Computed values

Be1 C1 N2 in I$\bar{4}$m2, No. 119
functional: r²SCAN
highest phonon frequency: 2313 cm-1
highest longitudinal phonon frequency at gamma: 2307 cm-1
mean phonon frequency: 704 cm-1
Debye temperature of the mean phonon frequency: 1350 K
widest phonon gap: 726 cm-1
zero point energy: 130.9 meV/atom

Cd1 Cu2 Ge1 S1 Te3 in Cm, No. 8
functional: r²SCAN+rVV10
remark: may be too low, without LO-TO splitting
highest phonon frequency: 326 cm-1

B4 O14 Sr5 Te1 in P4/mnc, No. 128
functional: r²SCAN
highest phonon frequency: 1481 cm-1
mean phonon frequency: 459 cm-1
Debye temperature of the mean phonon frequency: 880 K
widest phonon gap: 232 cm-1
zero point energy: 85.3 meV/atom
isochoric specific heat at 298 K: 0.493 J/(g K)

Al1 B2 Fe1 O6 in R$\bar{3}$, No. 148
functional: r²SCAN+U
highest phonon frequency: 1394 cm-1
highest longitudinal phonon frequency at gamma: 1394 cm-1
mean phonon frequency: 578 cm-1
Debye temperature of the mean phonon frequency: 1109 K
widest phonon gap: 282 cm-1
zero point energy: 107.5 meV/atom

orthorhombic LiMgN
functional: r²SCAN
highest phonon frequency: 686 cm-1
highest longitudinal phonon frequency at gamma: 686 cm-1
mean phonon frequency: 406 cm-1
Debye temperature of the mean phonon frequency: 779 K
widest phonon gap: 0 cm-1
zero point energy: 75.5 meV/atom

LaBi2O4I in P4/mmm
functional: r²SCAN
highest phonon frequency: 523 cm-1
highest longitudinal phonon frequency at gamma: 507 cm-1
mean phonon frequency: 229 cm-1
Debye temperature of the mean phonon frequency: 440 K
widest phonon gap: 0 cm-1
zero point energy: 42.6 meV/atom

CuAu-I ordered In$_{0.5}$Ga$_{0.5}$As
functional: r²SCAN+rVV10
highest phonon frequency: 265 cm-1
highest longitudinal phonon frequency at gamma: 265 cm-1
mean phonon frequency: 163 cm-1
Debye temperature of the mean phonon frequency: 313 K
widest phonon gap: 0 cm-1
zero point energy: 30.3 meV/atom
experimental value: In0.5Ga0.5As (alloy, F-43m): zone-centre LO phonon = 28.9 meV, or 233 cm⁻¹ (film, 300 K, InAs-like mode, infrared reflection)

ordered Sr$_{0.5}$Ca$_{0.5}$Te in R$\bar{3}$m, No. 166
functional: r²SCAN+rVV10
highest phonon frequency: 217 cm-1
highest longitudinal phonon frequency at gamma: 217 cm-1
mean phonon frequency: 112 cm-1
Debye temperature of the mean phonon frequency: 215 K
widest phonon gap: 0 cm-1
zero point energy: 20.8 meV/atom

B2 YIn in Pm$\bar{3}$m, No. 221
functional: r²SCAN
highest phonon frequency: 184 cm-1
mean phonon frequency: 107 cm-1
Debye temperature of the mean phonon frequency: 205 K
widest phonon gap: 0 cm-1
zero point energy: 19.8 meV/atom
isochoric specific heat at 298 K: 0.239 J/(g K)

Ba1 Mg1 O8 S2 in R$\bar{3}$, No. 148
functional: r²SCAN
highest phonon frequency: 1223 cm-1
highest longitudinal phonon frequency at gamma: 1220 cm-1
mean phonon frequency: 492 cm-1
Debye temperature of the mean phonon frequency: 944 K
widest phonon gap: 343 cm-1
zero point energy: 91.5 meV/atom

Ba2RhNbO6 in Fm-3m
functional: r²SCAN
highest phonon frequency: 774 cm-1
mean phonon frequency: 321 cm-1
Debye temperature of the mean phonon frequency: 615 K
widest phonon gap: 57 cm-1
zero point energy: 59.7 meV/atom
isochoric specific heat at 298 K: 0.353 J/(g K)

Nb3SiC in Cmcm
functional: r²SCAN
highest phonon frequency: 688 cm-1
mean phonon frequency: 302 cm-1
Debye temperature of the mean phonon frequency: 580 K
widest phonon gap: 105 cm-1
zero point energy: 56.2 meV/atom
isochoric specific heat at 298 K: 0.321 J/(g K)

B2 Ba1 H14 N2 in Pnc2, No. 30
functional: r²SCAN+rVV10
remark: has imaginary modes
highest phonon frequency: 3545 cm-1
highest longitudinal phonon frequency at gamma: 3545 cm-1

Sb2 Se6 Sn3 in P$\bar{3}$, No. 147
functional: r²SCAN+rVV10
remark: has imaginary modes; may be too low, without LO-TO splitting
highest phonon frequency: 215 cm-1

CdBeSe2 in Pmc21
functional: r²SCAN
highest phonon frequency: 537 cm-1
highest longitudinal phonon frequency at gamma: 537 cm-1
mean phonon frequency: 209 cm-1
Debye temperature of the mean phonon frequency: 402 K
widest phonon gap: 142 cm-1
zero point energy: 39.0 meV/atom

K4 Te4 Zr1 in P4$_{2}$/nmc, No. 137
functional: r²SCAN+rVV10
highest phonon frequency: 246 cm-1
highest longitudinal phonon frequency at gamma: 246 cm-1
mean phonon frequency: 99 cm-1
Debye temperature of the mean phonon frequency: 189 K
widest phonon gap: 70 cm-1
zero point energy: 18.3 meV/atom

Pt2 Sc1 Si1 in Cmcm, No. 63
functional: r²SCAN
highest phonon frequency: 403 cm-1
mean phonon frequency: 187 cm-1
Debye temperature of the mean phonon frequency: 359 K
widest phonon gap: 64 cm-1
zero point energy: 34.8 meV/atom
isochoric specific heat at 298 K: 0.198 J/(g K)

NiAs-type CuSn
functional: r²SCAN
highest phonon frequency: 238 cm-1
mean phonon frequency: 129 cm-1
Debye temperature of the mean phonon frequency: 247 K
widest phonon gap: 0 cm-1
zero point energy: 23.9 meV/atom
isochoric specific heat at 298 K: 0.264 J/(g K)

Bi5Fe2O12 in C2/m
functional: r²SCAN+U
remark: may be too low, without LO-TO splitting
highest phonon frequency: 588 cm-1

S5 Y2 Zr1 in Pnma, No. 62
functional: r²SCAN
highest phonon frequency: 372 cm-1
highest longitudinal phonon frequency at gamma: 368 cm-1
mean phonon frequency: 210 cm-1
Debye temperature of the mean phonon frequency: 402 K
widest phonon gap: 0 cm-1
zero point energy: 39.0 meV/atom

Eu1 S3 Zr1 in Pnma, No. 62
functional: r²SCAN
remark: may be too low, without LO-TO splitting
highest phonon frequency: 398 cm-1

F4 Mn1 O2 in P$\bar{1}$, No. 2
functional: r²SCAN+rVV10
remark: has imaginary modes; may be too low, without LO-TO splitting
highest phonon frequency: 1642 cm-1

AlH2P3O10·2H2O in P2/c
functional: r²SCAN+rVV10
highest phonon frequency: 3741 cm-1
highest longitudinal phonon frequency at gamma: 3741 cm-1

Bi1 Ir1 Se1 in P2$_{1}$3, No. 198
functional: r²SCAN
highest phonon frequency: 216 cm-1
highest longitudinal phonon frequency at gamma: 215 cm-1
mean phonon frequency: 148 cm-1
Debye temperature of the mean phonon frequency: 283 K
widest phonon gap: 17 cm-1
zero point energy: 27.4 meV/atom